DFT (r2SCAN) run on Sr₃Cu₄Si₄ in Immm, No. 71 finished: resistivity times mean free path along worst axis = 29.8 ×10⁻¹⁶ Ω m²
DFT (r2SCAN) run on VNiZn in Pmmn, No. 59 finished: resistivity times mean free path along worst axis = 26.8 ×10⁻¹⁶ Ω m²
DFT (r2SCAN) run on Ca₆AgAu₃ in P2₁/m, No. 11 finished: resistivity times mean free path along worst axis = 33.0 ×10⁻¹⁶ Ω m²
DFT (r2SCAN) run on Ti₂Ta₄Nb₅ in P-1, No. 2 finished: resistivity times mean free path along worst axis = 8.70 ×10⁻¹⁶ Ω m²
DFT (r2SCAN) run on CaGaSn in P3m1 finished: resistivity times mean free path along worst axis = 26.2 ×10⁻¹⁶ Ω m²
DFT (r2SCAN) run on Mg₅TiPt₆ in Immm, No. 71 finished: resistivity times mean free path along worst axis = 43.5 ×10⁻¹⁶ Ω m²
DFT (r2SCAN) run on Ti2Pt9Ga in P4/mmm finished: resistivity times mean free path along worst axis = 26.4 ×10⁻¹⁶ Ω m²
DFT (r2SCAN) run on MnCoAs₂ in P-3m1, No. 164 finished: resistivity times mean free path along worst axis = 18.5 ×10⁻¹⁶ Ω m², spin polarisation of current = 65 %
DFT (r2SCAN) run on L10 PtZn finished: resistivity times mean free path along worst axis = 16.1 ×10⁻¹⁶ Ω m²
DFT (r2SCAN) run on TiPd₅Zn₄ in P4/mmm, No. 123 finished: resistivity times mean free path along worst axis = 15.5 ×10⁻¹⁶ Ω m²
r2SCAN+rVV10 run on Y4TeSe3 in P63/mmc finished: resistivity times mean free path along worst axis = 48.5 ×10⁻¹⁶ Ω m²
DFT (r2SCAN) run on Y₃FeIn₃Ge₂ in P-62m, No. 189 finished: resistivity times mean free path along worst axis = 109 ×10⁻¹⁶ Ω m²
DFT (r2SCAN) run on Co₃Pt in I4/mmm, No. 139 finished: resistivity times mean free path along worst axis = 9.47 ×10⁻¹⁶ Ω m², spin polarisation of current = 49 %
DFT (r2SCAN) run on Ca₆MgGa₅ in Cmmm, No. 65 finished: resistivity times mean free path along worst axis = 22.9 ×10⁻¹⁶ Ω m²
DFT (r2SCAN) run on NiRhZn₃ in Cmcm, No. 63 finished: resistivity times mean free path along worst axis = 19.7 ×10⁻¹⁶ Ω m²
r2SCAN+rVV10 run on Ba₂AuGaN in P2₁/m, No. 11 finished: resistivity times mean free path along worst axis = 91.9 ×10⁻¹⁶ Ω m²